PBEsol gives Tl$_2$SiCl$_6$ [Fm$\bar{3}$m] an electron band mass of 0.49 m_0.
PBEsol predicts that Cs$_3$Au$_2$Br [P4/mmm] has a stiffness matrix element C13 of 10.03 GPa, a stiffness matrix element C33 of 25.02 GPa, a stiffness matrix element C44 of 9.81 GPa, a Poisson's ratio ν$_H$ in the Hill approximation of 0.254, an isotropic aggregate V$_P$ of 2.035 km/s and a polycrystalline transverse sound velocity of 1.169 km/s.